Simulation summary

[DFT (PBEsol)] H-terminated Si(001)-(2×1), band of the Ge-H stretch of GeH bonded to B, Ge and two Si (one mode per cell) at the reacting site after the step BH3(g) + H* → BH2* + H2(g) (at a surface Ge atom next to Ge), 2.4 nm² cell (remark: not checked against measurements; the product may have lower forms; rough, from few k-points): absolute IR intensity A per cell (E ∥ surface, both directions summed) = 110 km/mol
[ωB97X-D3(BJ)] gaseous CH2FCF2, name: 1,1,2-trifluoroethyl radical: Hirshfeld-integrated spin density on the C atom without attached H = 0.65, sum of Hirshfeld atomic spin populations over the CH2 group = 0.08
[HSE06 hybrid DFT] monoclinic HfO2 (space group #14), interstitial B atom (B_i), charge -2, spin 1/2, about C1 symmetry, nucleus: B with 1 O at 1.48 Å and 5 Hf at 2.26 to 2.83 Å, part of the defect and with the most spin (remark: this charge is never the stable one): CQ(¹¹B) = -2.38 MHz, asymmetry parameter of the electric-field-gradient (EFG) tensor = 0.53, atomic spin population (Voronoi partitioning) = 0.443 electrons, s-orbital spin population in the atom's PAW sphere = 0.013 electrons, local p-channel spin population (PAW-sphere projection) = 0.204 electrons
[r2SCAN meta-GGA] IrAl (space group Pm-3m), free-standing 0.57 nm diameter [110] nanowire, 8 atoms per repeat, as Al4Ir4 (remark: this method missed its lab check on elements' work functions; counted from a Fermi level inside its gap): WF = 4.64 eV